Calculated properties

| Compound | Case | Theory | Rise of the AlBr (at 23.21 fs) [Å] | Rise of the AlBr (at 46.58 fs) [Å] | Rise of the AlBr (at 73.85 fs) [Å] | Rise of the AlBr (at 105.02 fs) [Å] | Rise of the AlBr (at 147.87 fs) [Å] | Rise of the AlBr (at 202.41 fs) [Å] |
|---|---|---|---|---|---|---|---|---|
| initially adsorbate-free Al(110) slab with Br added at an areal density of 4.4 nm⁻² | recoil ejection of AlBr from the surface, one run with AlBr recoiling as a unit at an initial 3.15 eV along the outward normal, bound to the surface by 7 Al–Al bonds, its Al starting 2.31 Å below the uppermost atom, 0.90 nm² supercell at 0 K | r2SCAN molecular dynamics | 0.54 | 1.04 | 1.53 | 2.01 | 2.53 | 3.02 |